Computed values

We ran PBEsol on O at the asymmetric 61.9° grain boundary (1 -5 5)/(-7 -1 1) (Σ17) in bcc Mo (lowest arrangement found, 2.82 solute atoms per nm²) (remark: not checked against measurements; the solute changed the boundary's structure; a lower structure may exist) and found that its mean segregation energy per solute atom from the most favorable site in bulk Mo, negative if bound is -2.55 eV.